{"compound": "Sn₃S₂Se₄", "system": "2D sheet", "method": "DFT (LDA)", "remark": "doubtful", "CBM depth below vacuum [eV]": 5.51}
{"compound": "WMoSe4", "system": "sheet, +1% biaxial strain in its plane", "method": "revTPSS", "CBM depth below vacuum [eV]": 3.98}
{"compound": "InS", "system": "sheet", "method": "PW91", "CBM depth below vacuum [eV]": 3.75}
{"compound": "aluminium trichloride (AlCl₃)", "system": "2D sheet, biaxial strain ε_∥ = -2%", "method": "DFT-r2SCAN", "CBM depth below vacuum [eV]": 1.82}
{"compound": "Sb2SSeTe", "system": "sheet, +3% biaxial strain in its plane", "method": "DFT (LDA)", "remark": "doubtful", "CBM depth below vacuum [eV]": 4.73}
{"compound": "plumbous oxide (PbO)", "system": "2D sheet, +1.5% in-plane uniaxial strain perpendicular to the shortest lattice vector", "method": "HSE06@PBE", "CBM depth below vacuum [eV]": 1.85}
{"compound": "stannic sulfide (SnS₂)", "system": "2D sheet", "method": "DFT-PBEsol", "CBM depth below vacuum [eV]": 5.20}
{"compound": "ordered InTe₀.₅Se₀.₅", "system": "2D sheet, biaxial strain ε_∥ = +2%", "method": "DFT (LDA)", "CBM depth below vacuum [eV]": 4.21}